We ran SOGGA11 on tetragonal Pt6Cu3NiAl6 (I4mm, no. 107) (remark: doubtful: it includes the strain energy of another functional's geometry) and found that its enthalpy of mixing ΔH_mix from the P4mm end members Pt3Cu2Al3 and Pt3Ni2Al3 is -14.44 meV/atom.